DFT results

| Compound | Space group | Case | Method | Remark | Result |
|---|---|---|---|---|---|
| Si₂W | I4/mmm | unsupported nanowire of diameter 0.57 nm with its axis along [100], made, 6-atom W₂Si₄ repeat unit, axial transport at 300 K | RPBE on rescaled r2SCAN geometries | not checked against measurements; partly reconstructed from the ideal cut; very sensitive to the Fermi level | ballistic conductance G_b with E_F shifted by -0.2 eV 3.06 G₀; ballistic conductance G_b with E_F shifted by -0.1 eV 2.80 G₀; ballistic conductance G_b with E_F shifted by +0.1 eV 1.75 G₀; ballistic conductance G_b with E_F shifted by +0.2 eV 3.98 G₀ |
| a-InGaZnO₄ cooled at a rate of 270 × 10¹² K/s | - | O atom (neighbours Ga at 1.81 Å (which has 4 O), Ga at 1.82 Å (4 O), Zn at 2.00 Å (4 O); 2.37 Å from the defect) at an O vacancy (charge +2; the missing O was bonded to 1 In, 1 Ga and 1 Zn; nearest metals Zn at 2.0 Å, In at 2.3 Å, Ga at 2.5 Å, Zn at 3.1 Å and In at 3.3 Å) | r2SCAN with a full core hole | such values missed their lab check; a learned potential made the glass | O K-edge XAS onset shift vs. the same atom in the defect-free structure 0.23 eV; shift of the intensity-weighted mean energy of the O K-edge absorption vs. the same atom with the defect absent 0.20 eV |
| unimolecular decomposition of SeBr₄(g) to SeBr₃(g) and Br(g) | - | - | ωB97M-V//ωB97X-D3(BJ) | not checked against measurements | bond cleavage energy at 0 K 1.09 eV |
| Mo substituting for Si at the coincidence interface of tetragonal MoSi2(110) with N-terminated TiN(111) | - | substituting for Si 0.2 Å from the interface plane, towards the TiN, one antisite atom per 0.71 nm², matched at 4:9 surface cells, rotated by 0.1°, TiN strained by 0.9% and 0.6% | DFT (r2SCAN) | not checked against measurements; an idealized interface, with no sites tried inside the TiN; the antisite atom relaxes over 1 Å off that site | energy of the segregated solute minus that of the solute on a substitutional site in bulk MoSi₂ -3.19 eV |
| gaseous PhCOOH⁻ | - | doublet, anion of: benzoic acid | ωB97X-D3(BJ) | - | shortest carbon–oxygen bond length 1.251 angstrom; largest carbon–oxygen bond length 1.407 angstrom; O–H bond length 0.967 angstrom; smallest carbon-carbon bond distance 1.381 angstrom; max. bond length d(C-C) 1.444 angstrom; shortest carbon–hydrogen bond length 1.093 angstrom |
| process HF + SiH(OH)(SiH₃)₂ → SiHF(OH)(SiH₃) + SiH₄ in the aqueous phase | - | undissociated species, c = 1 mol/L, pure H2O as implicit solvent only | ωB97M-V/C-PCM//B3LYP-D4 | checked against only a few measurements | reaction free energy at 25 °C -146.0 kJ/mol |
| [Al(C₆H₅O₂)(H₂O)₄]²⁺(aq) ⇌ [Al(C₆H₄O₂)(H₂O)₄]⁺(aq) + H⁺(aq) | - | ligand, in any protonation state: catecholate | ωB97M-V/SMD//B3LYP-D4 with 12 explicit outer waters | this method missed its lab check; the method's mean absolute error on like measurements is 1.6 log units | pKa (25 °C) 0.5; standard Gibbs energy of reaction (Δ_rG°) at 25 °C 2.9 kJ/mol |
| a-Al₂O₃ slab with 7.2 surface OH per nm² | - | reaction [CHO2]* + MoO2Cl2 → Cl* + [CHO2]MoO2Cl* at a full inhibitor layer of HCOOH (bound by HCOOH + OH* → CHO2* + H2O; 4.5 per nm²), less one molecule per cell,, slab cell with a surface area of 1.11 nm² | rev-vdW-DF2//r2SCAN+rVV10 | not checked against measurements; one patch of a glass that a learned potential made; other bonds change too; the slab has a lower form | TS energy relative to separated reactants 0.19 eV; barrier height measured from the adsorbed state 0.93 eV; ΔE_rxn (separated reactants → adsorbed products) -0.26 eV |